First-principles data

Formula, Space group, System, Functional, Areal density of broken bonds [per nm²], P-wave modulus perpendicular to the plane [GPa]
SnAg3, "Pmmn, no. 59", "brittle cleavage parallel to the (001) crystallographic plane, D0a structure, axes b < c < a, cleaved between planes 1.75 Å apart, mixed Ag/Sn termination on both surfaces", r2SCAN, 41.3, 119